Simulation summary

Al-decorated O vacancy (2 Al for 2 adjacent Hf) near the interface of m-HfO2(001) on a-SiO2, 0.7 Å into the monoclinic HfO2 from interface 1 by r2SCAN meta-GGA (remark: one site in one model; a metastable level in HSE06; involves a charge at which the stack's own anions bond to each other; the same calculation in HSE06 missed its lab check) => thermodynamic transition level ε(+2/+1) referenced to the valence band maximum of monoclinic HfO2 0.40 eV